Task: estimate the r²SCAN+rVV10 result for a Cl atom (bonded to Al; accepting an H bond from N) of intact adsorbed AlMe2Cl on β-Si3N4(0001) surface with 6.0 F and 6.0 NH per nm² (coverage 0.67 per nm²).
Answer: Cl–Al bond length 2.17 Å, d(H···A) of the H-bond accepted from N 2.59 Å and vertical offset Δz from the highest non-H atom of the pre-adsorption surface 1.4 Å